First-principles data

Task: estimate the GGA-PBEsol result for TiSiC2 (P63mc) (remark: doubtful).
Answer: hole mass (harmonic mean over directions) 1.564 m_e